Simulation summary

## TiI4* → TiI3* + I* on the Al-terminated Al3Ti(110) surface with 5.7 C2H5/nm² preadsorbed, 1.4 nm² cell
RPBE//rev-vdW-DF2 results
remark: the saddle has no imaginary mode on a rigid slab; the program warned about an electronic state; the layer rearranges into a higher form than its reference, and a lower one may exist; the reactant is unbound in this method, so this means little
activation barrier from the adsorbed reactant: 1.96 eV

## amorphous SiO2 surface with 4.1 OH groups per square nanometer, reaction O-H* + O-Y(OH)2* → (O)2Y(OH)* + H2O (condensation; following O-H* + YCp3 → O-Y(C5H5)2* + CpH and then O-Y(C5H5)2* + H2O → O-Y(C5H5)(OH)* + CpH and then O-Y(C5H5)(OH)* + H2O → O-Y(OH)2* + CpH; the grafted Y is bonded to two O and one OH of the surface), 1.45 nm² cell
r2SCAN+rVV10 results
remark: a surface group had already gained or lost an atom, unlike in the equation; may be largely strain; one patch of a glass that a learned potential made; the starting fragment isn't quite the equation's
zero-point correction to the reaction energy (to the separated products): -0.06 eV

## aqueous-phase hydrolysis of the Ge-O linkage by H3O⁺ in the GeH(SiH3)2-OH cluster representing SiGe, 3 further explicit waters, etchant at 1 mol/L, associative path
PBE0-D3(BJ)/SMD//B3LYP-D4 results
remark: this method missed its lab check; the change with temperature is unreliable
log10 of the Eyring rate per bond in s⁻¹ (80 °C, 1 mol/L of etchant): 7.4
log10 of the Eyring rate per bond in s⁻¹ (160 °C, 1 mol/L of etchant): 6.9

## hydroxylated m-ZrO2(-111) at a bridging OH coverage of 4.5 nm⁻², C atom (bonded to 3 H and N; the lower in binding energy of 2 such) of intact adsorbed 1,3-dimethylimidazol-2-ylidene, coverage 0.75 per nm²
r2SCAN on r2SCAN+rVV10 geometries results
remark: a bond of the surface opens
Bader charge of C (ground state): 0.32 e
Bader charge of C (with the core hole, counting its charge): -0.76 e
adsorbate's gain of Bader electrons with the core hole (which overstates the charge transfer): 0.11